Calculated properties

| formula | symmetry | system | functional | result |
|---|---|---|---|---|
| CaZn2As2 | P-3m1 | -3% biaxial strain in the (0001) plane, other dimensions held | GGA-PBEsol | mean distance to the nearest neighbour 2.541 Å; shortest distance from Zn to its first shell of neighbours 2.449 Å; longest distance from Zn to its first shell of neighbours 2.570 Å |
| PdPtSr4 | C2/m, no. 12 | keeping the Ba4PtPd lattice | GGA-PBEsol | mean distance to the nearest neighbour 3.016 Å; mean distance from the Sr site to its 3 nearest neighbours 3.036 Å |
| Sc2AlN3 | Immm | -1.5% uniaxial strain along [001], other dimensions held | HSE06 | mean distance to the nearest neighbour 2.115 Å; shortest distance from N to its first shell of neighbours 2.079 Å; longest distance from N to its first shell of neighbours 2.225 Å |
| Ta2Zr3 | Fmmm, no. 69 | keeping the Ta2Nb3 lattice | r²SCAN | mean distance to the nearest neighbour 2.789 Å; mean distance from the Zr site to its 8 nearest neighbours 2.895 Å |
| wurtzite boron phosphide | P63mc, no. 186 | [0001] axis strained by +1.6%, remaining dimensions unchanged | r²SCAN | mean distance to the nearest neighbour 1.962 Å; shortest distance from B to its first shell of neighbours 1.962 Å; longest distance from B to its first shell of neighbours 2.007 Å |
| CsSSeY | R3m, no. 160 | keeping the CsScSSe lattice | r²SCAN | mean distance to the nearest neighbour 2.902 Å; mean distance from the Y site to its 6 nearest neighbours 2.766 Å |
| AlBN2 | Pmc21, no. 26 | biaxially strained by -3.6% in the (100) plane, cell otherwise fixed | r²SCAN | mean distance to the nearest neighbour 1.620 Å; shortest distance from B to its first shell of neighbours 1.514 Å; longest distance from B to its first shell of neighbours 1.658 Å |
| ordered Mg0.75Zn0.25O | P4/mmm, no. 123 | [100] axis strained by -4.5%, remaining dimensions unchanged | r²SCAN | mean distance to the nearest neighbour 2.063 Å; shortest distance from O to its first shell of neighbours 2.063 Å; longest distance from O to its first shell of neighbours 2.138 Å |